Task: estimate the r2SCAN+rVV10 result for ScIr3B (space group Pm-3m).
Answer: density 15.17 g/cm³, cohesive energy 7.34 eV/atom and states at Fermi level 0.41 per eV per atom

Task: estimate the r2SCAN+U result for CoMn2O3 (space group P4_2/mmc, No. 131).
Answer: density 3.82 g/cm³ and energy above competing phases 118 meV/atom

Q: What does r2SCAN+rVV10 give for PbAl9P9Te2S36 (space group P1, No. 1)?
A: The density is 2.48 g/cm³, the energy above competing phases is 36 meV/atom and the cohesive energy is 3.87 eV/atom.

Task: estimate the DFT-r2SCAN result for wulfenite (PbMoO4) (space group I41/a).
Answer: density 6.79 g/cm³, energy above competing phases -87 meV/atom and cohesive energy 5.28 eV/atom
In the lab, PbMoO4 (I41/a) shows a density of 6.92 g/cm³ (scheelite).

Task: estimate the DFT-r2SCAN result for SrGaSn (space group P6_3/mmc, No. 194).
Answer: density 5.38 g/cm³, cohesive energy 3.27 eV/atom and states at Fermi level 0.171 per eV per atom

Task: estimate the DFT-r2SCAN result for ordered Ge0.5Si0.5 (space group R-3m, No. 166).
Answer: density 3.92 g/cm³ and cohesive energy 4.26 eV/atom

Q: What does r2SCAN+rVV10 give for Li3LaI6 (space group C2/m, No. 12)?
A: The density is 4.39 g/cm³, the energy above competing phases is 37 meV/atom and the cohesive energy is 3.26 eV/atom.

Task: estimate the DFT-r2SCAN result for PbO (space group P4/nmm, No. 129).
Answer: density 8.74 g/cm³, energy above competing phases -196 meV/atom and cohesive energy 4.08 eV/atom
In the lab, it shows a density of 9.334 g/cm³ (litharge, 300 K, X-ray cell volume) and a cohesive energy of 3.4214 eV per atom (red, 0 K).